Computed values

Formula, System, Functional, Remark, Result
CuZn (110)/brookite-structured TiO2 (110), -, r2SCAN+rVV10, -, film–substrate separation 2.08 Å
Fm-3m Rh2P (111) on a P-3m1 CaMg2N2 (0001) substrate, -, r2SCAN+rVV10, -, minimum interfacial distance 1.99 Å; interfacial dipole 1.64 eV
film of Pnma MoO3 (100) on I4/mmm Sm2O2Te (102), -, r2SCAN+rVV10 with HSE06 band edges, 4f levels left out, Ev(MoO3) - Ev(Sm2O2Te) -2.15 eV; Ec(MoO3) - Ec(Sm2O2Te) -0.97 eV
substitutional Sb on the N site at the Pd(001)/GaN(0001) interface, at a coverage of 1.42 × 10¹⁴ atoms cm⁻², HSE06 hybrid DFT, the cell has a built-in field; a lone dopant may differ; an idealized interface; the same calculation in r2SCAN failed its lab check on Si and Ge, "n-type Schottky barrier height 1.43 eV; Schottky barrier height to p-type material, φBp 1.76 eV"
Pnma SnSe(100) on P63/mmc Sc2O2S(0001), -, r2SCAN+rVV10 with HSE06 band edges, -, Ev(SnSe) - Ev(Sc2O2S) 1.15 eV; Ec(SnSe) - Ec(Sc2O2S) -1.11 eV
CoAl(110) on BaF2(110) (fluorite structure), -, r2SCAN+rVV10, -, film–substrate separation 2.20 Å
film of Pnma YF3 (010) on Fm-3m SrS (100), -, r2SCAN+rVV10 with HSE06 band edges, -, Ev(YF3) - Ev(SrS) -5.59 eV; Ec(YF3) - Ec(SrS) 1.30 eV
"largely disordered CaPd–HfO2 interface, with 2 interfacial O atoms per nm²", -, r2SCAN meta-GGA, a learned potential made the glass; this method failed its lab check, gate electrode EWF 3.485 eV
Fddd TiGe2(010) on F-43m GaSb(111)A, -, r2SCAN+rVV10 with HSE06 band edges, this method failed a lab check: a barrier's change between two metals on one substrate, Ec − EF at the interface 0.53 eV; EF − Ev at the interface 0.09 eV
TiN on H-terminated diamond(111), -, r2SCAN with HSE06 band edges, this method failed its lab check, Ec − EF at the interface 3.91 eV; EF − Ev at the interface 1.39 eV
Im-3m W (110) on a R-3m SrCN2 (01-12) substrate, -, r2SCAN+rVV10, this method failed a lab check: work of separation, ideal work of separation (W_sep) 1.00 J m⁻²
Al0.8125Ga0.1875Sb/Al0.1875Ga0.8125Sb on GaSb(001), -, HSE06 with spin–orbit coupling, -, Ec(Al0.1875Ga0.8125Sb) - Ec(Al0.8125Ga0.1875Sb) -0.293 eV; Ev(Al0.8125Ga0.1875Sb) - Ev(Al0.1875Ga0.8125Sb) -0.279 eV; calculated band gap Eg of Al0.8125Ga0.1875Sb 1.371 eV; calculated band gap Eg of Al0.1875Ga0.8125Sb 0.800 eV